| formula | space group | system | functional | remark | result | lab value |
|---|---|---|---|---|---|---|
| Ag2CdSnSTe3 | Cm | -1% uniaxial strain parallel to [010] | evGW0@r²SCAN | - | calculated direct gap Eg,dir 0.510 eV | - |
| RaAs2O6 | P-31m | - | r²SCAN | - | lowest zone-centre optic mode frequency (negative when imaginary) 81.43 cm^-1; one-third of the trace of the high-frequency dielectric tensor 3.322; polarization-averaged long-wavelength refractive index 1.823; signed birefringence (nε − nω) -0.093 | - |
| RhNiAl2 | P4/mmm | - | GGA-PBEsol | - | ΔHf -0.9 eV per atom | - |
| Na2Ni3Se4 | Fmmm | - | HSE | - | average volume per atom 21 Å³/atom | - |
| Mo2AlNi | Cmmm | - | r²SCAN | - | average volume per atom 14 Å³/atom | - |
| MgB2C2 | Pnnm | at 5 GPa | r²SCAN | - | average volume per atom 9 Å³/atom | - |
| Ba2IrO4 | I4/mmm | - | r²SCAN | without LO-TO splitting | highest Γ-point phonon frequency 551 cm^-1 | - |
| NiSn4 | I4/mmm | +1.2% biaxial strain in the (001) plane | HSE | - | near-Fermi-level density of states (DOS, window half-width ≈ 0.2 eV) 0.419 states/eV per atom; strain-induced change in total energy 3.553 meV/atom; average in-plane stress (tensile positive) 1.858 GPa | - |
| Be3Hg2ZnTe6 | P3m1 | - | r²SCAN | - | ΔHf -0.3 eV per atom | - |
| TaNbMo3 | R3m | - | vdW-DF-cx | - | average volume per atom 16 Å³/atom | - |
| Be2Si2P3Sb | C2 | - | r²SCAN | doubtful | static dielectric constant ε0 11 | - |
| SrPtGe3 | I4mm | - | PET-OMat-S (machine-learned potential) | - | average volume per atom 21 Å³/atom | - |
| beta-PbF2 | - | - | PET-MAD-S 1.6 (machine-learned potential) | - | Γ-point frequency of the computational cell's topmost phonon branch 316.5 cm^-1 | - |
| TaW3 | Immm | +2% biaxial strain in the (001) plane | r²SCAN | - | maximum first-shell bond length around tantalum 2.821 Å; perpendicular strain ε⊥ along the (001) normal -1.771 % | - |
| Nb3WMo6 | Amm2 | - | r²SCAN | - | average volume per atom 16 Å³/atom | - |
| ordered Sc0.5In0.25Al0.25N | Cmmm | - | LDA | - | average volume per atom 11 Å³/atom | - |
| Mg2Zn3S5 | R3m | +1.12% shear strain between [1-100] and [11-20] | AM05 | - | calculated band gap Eg 2.3 eV | - |
| W3MoRu2 | P4/mmm | - | MACE-MPA-0 (machine-learned potential) | without LO-TO splitting | highest Γ-point phonon frequency 196 cm^-1 | - |
| Co3RhSi8 | Pm-3m | - | MS-B86bl | - | near-Fermi-level density of states (DOS, window half-width ≈ 0.4 eV) 0.316 states/eV per atom; mixing enthalpy with respect to Fm-3m CoSi2 and Fm-3m RhSi2 6.218 meV/atom | - |
| Ag2HgSnS2Te2 | Fmm2 | - | MACE-MPA-0+D3(BJ) (machine-learned potential) | - | ΔHf -0.2 eV per atom | - |
| LiSrP | P-6m2 | - | HSE | - | calculated band gap Eg 1.4 eV | - |
| Mg4ZnCdO6 | C2/m | - | PBEsol+U | doubtful | hole effective mass (harmonic mean over directions) 1.135 m_0 | - |
| TiNbGe | P-62m | - | optB88-vdW | - | ΔHf -0.5 eV per atom | - |
| La2NbAsO8 | I-4m2 | (100) biaxial strain, ε = +1% | evGW@r²SCAN | - | calculated direct gap Eg,dir 7.831 eV | - |
| Ti2WZn | Fm-3m | - | HSE | doubtful: it includes the strain energy of another functional's geometry | ΔHf 0.0 eV per atom | - |
| Ag3AuCu2Sn2 | Amm2 | - | SevenNet-0 (machine-learned potential) | - | lowest zone-centre optic mode frequency (negative when imaginary) 26.08 cm^-1 | - |
| Zr2PdCu3In2 | P-4m2 | - | GGA-PBEsol | - | ΔHf -0.4 eV per atom | - |
| Mg3NSb | Pm-3m | -1.6% biaxial strain in the (001) plane | GGA-PBEsol | - | average volume per atom 16 Å³/atom | - |
| Sr3PbSe4 | P4/mmm | - | HSE | - | calculated band gap Eg 1.8 eV | - |
| ZrPtSn | P-62m | - | HSE | without LO-TO splitting | highest Γ-point phonon frequency 208 cm^-1 | - |
| WN2 | P-6m2 | (10-10) biaxial strain, ε = -1.2% | r²SCAN | - | c-axis lattice parameter 3.846 Å; crystallographic density Dx 12.52 g/cc; average nearest-neighbor distance 1.625 Å; minimum first-shell distance around W 2.070 Å; maximum first-shell bond length around tungsten 2.085 Å; perpendicular strain ε⊥ along the (10-10) normal 0.802 % | unstrained WN2 (hexagonal): density 7700 kg/m³ |
| KRbF4 | Cmmm | - | PET-MAD-S 1.6 (machine-learned potential) | - | Γ-point frequency of the computational cell's topmost phonon branch 458.7 cm^-1 | - |